Within r²SCAN+rVV10, Ag₁₆Hg₈CrSn₇Se₈S₂₄ [Cm] is found to have a G of 12 GPa and a Young's modulus E of 35 GPa.

LaScGe3 [P63/mmc] was studied in r2SCAN, where its highest magnetic moment on any atom equals 0.16 Bohr magnetons, its μ0M equals 0.04 T, its absolute spin polarisation at the Fermi level equals 18 % and its ferromagnetic stabilization energy relative to the lowest competing magnetic order equals 9 meV per magnetic atom.

A (411)-oriented surface of anti-Th3P4-type Gd₄Sb₃ was studied in r²SCAN+rVV10, where its γ_surf equals 1.13 J/m2.

Within HSE06, HfNbN3 [Pnma] is found to have an E_form of -1.26 eV/atom.

Within a learned potential, on slabs that it relaxed and DFT didn't, Ba2ZnTeO6 [C2/m] is found to have a weighted surface energy ⟨γ⟩ from the Wulff construction (slabs optimised with an ML potential, not with DFT) of 1.10 J/m2, a fractional contribution of the dominant facet family to the Wulff surface area, using MLFF-relaxed rather than DFT-relaxed slabs of 43 %, a flatness of the equilibrium crystal shape from slabs relaxed with a machine-learning potential rather than DFT of 1.05, a Wulff shape elongation (MLIP-relaxed slabs, no DFT relaxation) of 1.26 and a Wulff particle sphericity Ψ (surface slabs relaxed by a machine-learning force field, not DFT) of 0.915.

Within r2SCAN, Sc₃SiC [P4/mbm] is found to have a magnetic moment per atom of 0.00 μ_B/atom.

ZrAsS [P4/nmm] was studied in r²SCAN+rVV10, where its bulk modulus equals 124 GPa.

Within r2SCAN, Zr₁₆H [P3m1] (non-spin-polarized) is found to have an E_form of -0.02 eV/atom.